Janus SnSSe [P3m1, trigonal] by DFT-LDA -> theoretical smallest direct gap 0.952 eV
ZnCdMg₄As₄ [Pm, monoclinic] by HSE06@PBE -> theoretical smallest direct gap 1.137 eV
ordered Hf₀.₂₅Zr₀.₇₅O₂ [I-42m, tetragonal], at 6 GPa by HSE06@PBE -> theoretical smallest direct gap 6.150 eV
ilmenite-type MnSnO3 [R-3], -1.5% biaxial strain in the (0001) plane by DFT-LDA -> theoretical smallest direct gap 0.210 eV
PbCdS2O6 [Pm], +3% uniaxial strain along [001] by HSE06@PBE -> theoretical smallest direct gap 4.663 eV
ZnSO4 [I-4] by GGA-PBEsol -> theoretical smallest direct gap 4.960 eV
In3P2As [I-4m2] by PBE+D3(BJ) -> theoretical smallest direct gap 0.296 eV
Sn2ZnO3 [C2/m], +2% biaxial strain in the (001) plane by GGA-PBEsol -> theoretical smallest direct gap 1.692 eV
cubic perovskite calcium hafnate by HSE06@PBE -> theoretical smallest direct gap 5.771 eV
CuPt-ordered In2PAs [R3m] by SCAN -> theoretical smallest direct gap 0.385 eV
GeSi3O8 [Immm], +1.5% shear strain between [010] and [001] by HSE -> theoretical smallest direct gap 5.430 eV
K2SeBr6 [Fm-3m], +1% uniaxial strain along [110] by GGA-PBE -> theoretical smallest direct gap 1.979 eV
Zn2HfPbO6 [R3] by HSE06@PBE -> theoretical smallest direct gap 3.094 eV
alpha-cesium lead bromide, +1.5% uniaxial strain along [110] by GGA-PBEsol -> theoretical smallest direct gap 1.392 eV
ZnMgB₄C₄ [P2/m, monoclinic] by GGA-PBEsol -> theoretical smallest direct gap 1.095 eV
8H-zinc sulfide, -1.5% uniaxial strain along [0001] by HSE06@PBE -> theoretical smallest direct gap 3.167 eV; vs measured: unstrained ZnS (8H, P63mc): band gap 3.83 eV
Zn₅PbSeTe₅ [P3m1, trigonal] by HSE06@PBE (remark: doubtful: the step to a band edge, which was taken from another method's bands, may not hold here) -> theoretical smallest direct gap 0.907 eV
MoSTe [R3m] by vdW-DF-cx -> theoretical smallest direct gap 1.296 eV
Zn₅HgSe₆ [Pm, monoclinic], +2% biaxial strain in the (001) plane by HSE06@PBE -> theoretical smallest direct gap 1.558 eV
Ag₂LiPS₄ [I-42m, tetragonal] by GGA-PBEsol -> theoretical smallest direct gap 1.718 eV
ordered In₀.₅Al₀.₅As [R3m, rhombohedral], at 8 GPa by HSE06@PBE -> theoretical smallest direct gap 1.919 eV
rubidium aluminate (RbAlO₂) [Fd-3m, cubic] by GW (G₀W₀@PBE) -> theoretical smallest direct gap 5.745 eV
ordered Al₀.₇₅Ga₀.₂₅P [Cm, monoclinic], +1.2% uniaxial strain along [010] by HSE06@PBE -> theoretical smallest direct gap 2.382 eV
LiNaSb₂Se₄ [Pmm2, orthorhombic], +2% uniaxial strain along [001], other dimensions held by GGA-PBE -> theoretical smallest direct gap 0.380 eV